Crystal & Space group & Case & Theory & Result \\
\hline
K2Ge2H4ICl & Pm, monoclinic & - & r²SCAN & hole mass (harmonic mean over directions) 1.818 m_e \\
Mg2SnSiN4 & I-4, tetragonal & uniaxial strain ε = +1% along [001] & PBEsol & lattice constant a 4.692 Å; lattice constant c 8.886 Å; density 4.268 g/cm³; mean distance to the nearest neighbour 1.886 Å; shortest distance from Mg to its first shell of neighbours 2.075 Å; longest distance from Mg to its first shell of neighbours 2.114 Å \\
MoTaS4 & P-6m2 & -1% uniaxial strain along [0001] & r²SCAN+rVV10 & lattice constant a 3.254 Å; lattice constant c 12.21 Å; density 6.008 g/cm³; mean distance to the nearest neighbour 2.437 Å; shortest distance from Mo to its first shell of neighbours 2.422 Å; longest distance from Mo to its first shell of neighbours 2.422 Å \\
BaPbRuGe2 & I4mm & - & SevenNet-l3i5 (machine-learned potential) & lowest optical phonon at the zone centre (negative if imaginary) 37.69 cm⁻¹ \\
Ca10SeSTe8 & C222, orthorhombic & - & PBEsol & mean electron mass 0.33 electron masses \\
AlSiO3 & P-31m, trigonal & uniaxial strain ε = +2% along [1-100] & r²SCAN & hole mass (harmonic mean over directions) 0.852 m_e; energy relative to the unstrained cell 4.313 meV/atom; uniaxial stress, positive in tension 6.358 GPa \\
Y3SiN & Pm-3m, cubic & - & PET-OMat-S (machine-learned potential) & bulk modulus 92 GPa \\
Au2AgCo2Zn2 & C2/m, monoclinic & - & PET-OMat-S (machine-learned potential) & shear modulus (Hill average) 25.95 GPa; Young's modulus (Hill average) 72.53 GPa; Poisson's ratio (Hill average) 0.398; longitudinal speed of sound in a polycrystal 3.561 km/s; transverse speed of sound in a polycrystal 1.469 km/s; elastic Debye temperature 201.6 K \\
HfCrN & P4/nmm & +1% uniaxial strain along [001] & rev-vdW-DF2 & density of states within about 0.2 eV of the Fermi level 0.520 states/eV per atom \\
ordered W0.25Mo0.75Se2 & P-6m2, hexagonal & -3% (0001) biaxial strain, out-of-plane dimension fixed & M06-SX & calculated smallest direct gap 2.433 eV \\
Pb4Zn2S3Te3 & P3m1, trigonal & at a pressure of 3 GPa & LDA & calculated smallest direct gap 0.718 eV \\
Pt2Al & Pnma, orthorhombic & -1.2% biaxial strain parallel to (010) & PET-MAD-S 1.6 (machine-learned potential) & energy relative to the unstrained cell 3.054 meV/atom; mean in-plane stress, positive in tension -2.850 GPa \\
Ga6NP4As & P3m1 & - & GFN1-xTB (tight binding) & shear modulus (Hill average) 35.61 GPa; Young's modulus (Hill average) 91.00 GPa; elastic constant C11 122.3 GPa; elastic constant C12 47.94 GPa; elastic constant C13 34.87 GPa; elastic constant C33 134.7 GPa \\
ZrRhAl5 & P4/mmm & - & SevenNet-l3i5 (machine-learned potential) & volume 17 Å³ per atom \\
Ba4Ga6O12S & I-43m, cubic & - & mTASK & onset of strong absorption (10 per μm) 6.503 eV; reflectance at 589 nm 5.403 %; refractive index at 589 nm 1.606; extinction coefficient at 589 nm 0.000; refractive index at 193 nm 1.941; extinction coefficient at 193 nm 0.142 \\
BaSrTl2I6 & R3, rhombohedral & uniaxial strain ε = +4.5% along [0001] & PBEsol & onset of strong absorption (10 per μm) 3.589 eV; reflectance at 589 nm 15.38 %; refractive index at 589 nm 2.290; extinction coefficient at 589 nm 0.000; refractive index at 193 nm 1.381; extinction coefficient at 193 nm 1.390 \\